Simulation summary

rev-vdW-DF2 predicts that F in place of one Sc atom in the top plane of the Sc-terminated ScSi(010) surface (axes c < a < b, F relaxes off the site) (remark: run without spin, though it may be magnetic; metastable, as the impurity lies over 1 eV lower away from the site) has a Δz of F from the topmost clean-surface atoms (positive outward) of -1.47 Å, a deviation of the fluorine atom from the regular lattice position of 1.53 Å, a nearest-neighbor F–Si distance of 1.88 Å, a nearest-neighbor F–Sc distance of 2.17 Å, a net charge on fluorine (Bader partitioning) of -0.92 e and a maximum displacement of the host atoms of 0.23 Å. rev-vdW-DF2 predicts that F_Si in IrSi(011) (Si-terminated, top-plane site) (off-site relaxation of F, indices for a cell with b < a < c) (remark: metastable, as a structure with a displaced host atom lies lower) has a Δz of F from the topmost clean-surface atoms (positive outward) of 0.48 Å, a deviation of the fluorine atom from the regular lattice position of 0.84 Å, a nearest-neighbor F–Ir distance of 2.16 Å, a net charge on fluorine (Bader partitioning) of -0.62 e and a maximum displacement of the host atoms of 0.28 Å. rev-vdW-DF2 gives ferromagnetic Ni(111) with one Ni atom at a depth of 2.0 Å replaced by F a Δz of F from the topmost clean-surface atoms (positive outward) of -2.47 Å, a deviation of the fluorine atom from the regular lattice position of 0.47 Å, a nearest-neighbor F–Ni distance of 2.15 Å, a net charge on fluorine (Bader partitioning) of -0.70 e, a change in the slab's magnetic moment of 0.1 μB and a maximum displacement of the host atoms of 0.06 Å. rev-vdW-DF2 gives Si-terminated Mo₃Si(110) with subsurface interstitial F (1.5 F atoms/nm², lowest-energy site 2.15–4.3 Å below the surface) a Δz of F from the topmost clean-surface atoms (positive outward) of -4.50 Å, a nearest-neighbor F–Si distance of 1.85 Å, a nearest-neighbor F–Mo distance of 2.07 Å and a net charge on fluorine (Bader partitioning) of -0.92 e. rev-vdW-DF2 predicts that a single F-for-Al substitution 4.4 Å under the mixed Al–Ir termination of IrAl(110) has a Δz of F from the topmost clean-surface atoms (positive outward) of -4.45 Å, a deviation of the fluorine atom from the regular lattice position of 0.06 Å, a nearest-neighbor F–Ir distance of 2.61 Å, a nearest-neighbor F–Al distance of 2.92 Å, a net charge on fluorine (Bader partitioning) of -0.69 e and a maximum displacement of the host atoms of 0.13 Å. rev-vdW-DF2 predicts that F_Ni in δ-Ni₂Si(100) (Ni-terminated, 0.7 Å below the surface) (off-site relaxation of F, indices for a cell with b < a < c) has a Δz of F from the topmost clean-surface atoms (positive outward) of 0.87 Å, a deviation of the fluorine atom from the regular lattice position of 2.10 Å, a nearest-neighbor F–Si distance of 1.64 Å, a net charge on fluorine (Bader partitioning) of -0.86 e and a maximum displacement of the host atoms of 0.22 Å. rev-vdW-DF2 predicts that F occupying a single Ru vacancy in CsCl-type RuSi, 4.2 Å below the mixed Ru–Si termination of the (110) surface (F displaced from the lattice site after relaxation) has a Δz of F from the topmost clean-surface atoms (positive outward) of -3.47 Å, a deviation of the fluorine atom from the regular lattice position of 0.86 Å, a nearest-neighbor F–Si distance of 1.83 Å, a net charge on fluorine (Bader partitioning) of -0.90 e and a maximum displacement of the host atoms of 0.24 Å. rev-vdW-DF2 gives F in place of one Mo atom in the top plane of the stepped Mo(321) surface (F relaxes off the site) (remark: metastable, as the impurity lies lower away from the site) a Δz of F from the topmost clean-surface atoms (positive outward) of 1.04 Å, a deviation of the fluorine atom from the regular lattice position of 1.94 Å, a nearest-neighbor F–Mo distance of 2.09 Å, a net charge on fluorine (Bader partitioning) of -0.72 e and a maximum displacement of the host atoms of 0.12 Å. rev-vdW-DF2 gives F in place of one Si atom 0.4 Å below the Si-terminated TaSi2(10-12) surface (F relaxes off the site) a Δz of F from the topmost clean-surface atoms (positive outward) of -0.05 Å, a deviation of the fluorine atom from the regular lattice position of 1.55 Å, a nearest-neighbor F–Ta distance of 2.11 Å, a net charge on fluorine (Bader partitioning) of -0.73 e and a maximum displacement of the host atoms of 0.16 Å. rev-vdW-DF2 gives Si-terminated CoSi₂(111) with subsurface interstitial F (fluorine overlayer of 10.1 atoms/nm² (5 per cell), most loosely bound atom at its most stable interstitial site within a depth of 2.58 Å, others left adsorbed) (remark: a whole plane shifted sideways, so it may depend on the slab's size; metastable, as a structure with a displaced host atom lies lower) a Δz of F from the topmost clean-surface atoms (positive outward) of -2.23 Å, a nearest-neighbor F–Si distance of 1.77 Å, a nearest-neighbor F–Co distance of 1.97 Å, a minimum separation between this F and the remaining F adatoms of 4.50 Å and a net charge on fluorine (Bader partitioning) of -0.93 e. rev-vdW-DF2 predicts that the Si-terminated C54 TiSi₂(111) slab with F substituted at one Si site 3.1 Å below the surface (crystal axes a, b, c in order of increasing length) (remark: the clean surface is partly reconstructed) has a Δz of F from the topmost clean-surface atoms (positive outward) of -3.82 Å, a deviation of the fluorine atom from the regular lattice position of 0.72 Å, a nearest-neighbor F–Ti distance of 2.06 Å, a net charge on fluorine (Bader partitioning) of -0.80 e and a maximum displacement of the host atoms of 0.52 Å. rev-vdW-DF2 gives the transition state for diffusion of F into the Al(111) surface (2.0 F atoms/nm², between its most stable site on the surface and that up to 2.15 Å deep) a Δz of F from the topmost clean-surface atoms (positive outward) of -0.45 Å, a nearest-neighbor F–Al distance of 2.03 Å and a net charge on fluorine (Bader partitioning) of -1.16 e.